With r²SCAN, we obtain for Sr3In2P4 (Pnnm, orthorhombic) a theoretical largest energy gap near the Fermi level of 0.986 eV and a theoretical ε(lowest unoccupied) − ε(highest occupied) of 0.986 eV.
With GW (G0W0 from HSE06), we obtain for Ba substituting for Rb (4-fold site) in Rb2PdO2 (Cmc21) (1 in 12) (remark: doubtful) a theoretical largest energy gap near the Fermi level of 2.040 eV and a theoretical ε(lowest unoccupied) − ε(highest occupied) of 2.040 eV.